Calculations on SnCd5Se5Te (P3m1) (on the lattice of SnGe5Se5Te) with HISS yield a computed band gap of 0.00 eV.
With PBE0+SOC, we obtain for Ba2AgAuO4 (C2/m) (under +1.12% shear between [100] and [001]) a frequency of the lowest Γ-point optical mode (negative values denote imaginary frequencies) of 44.91 cm-1.
With PET-OMAD-S (machine-learned potential), we obtain for Ca4PNBr2 (P2/m) a Hill-averaged shear modulus G_H of 29.54 GPa, a Young's modulus (Voigt–Reuss–Hill average) of 72.77 GPa, a ν_H of 0.232, a speed of sound (longitudinal, polycrystalline) of 5.064 km/s, a polycrystalline transverse sound velocity of 2.992 km/s and a Debye temperature from elastic constants of 347.2 K.
With PET-OMat-S (machine-learned potential), we obtain for Al2Ga2SbAs3 (Pmm2) a Debye temperature from elastic constants of 318.6 K.
With DFT-HSE06, we obtain for MgCd4SSe4 (Imm2) a computed E_g (direct) of 1.860 eV.
Calculations on FeTaSe3 (P21/m) with HSE06+D3(BJ) (remark: not the ground state) yield an E_f of -0.71 eV atom⁻¹.
Calculations on LiAuH2 (R-3m) (-3% uniaxial strain along [0001]) with DFT-r2SCAN yield a mean transverse strain ε_trans of 0.818 %.
Calculations on BaSr2NiO4 (C2/c) with LDA+U yield a computed band gap of 1.63 eV.
Calculations on Ti2NiGa (P4/mmm) with r2SCAN+rVV10 yield an E_f of -0.43 eV atom⁻¹.
Calculations on β-V2N (P-31m) with DFT-HSE06 yield an E_f of -1.09 eV atom⁻¹. When it is measured, the formation enthalpy is -264.5 kJ/mol (298 K).
Calculations on HfSeH2 (R-3m) ((0001)-plane biaxial strain: -1%) with HSE06+D3 yield a computed E_g (direct) of 1.568 eV, an E_strain of 2.253 meV per atom and an average in-plane normal stress (+ tensile, − compressive) of -2.752 GPa.
Calculations on LaSc2InN4 (Pmmm) with DFT-r2SCAN yield an atomic volume of 13.6 Å³ per atom.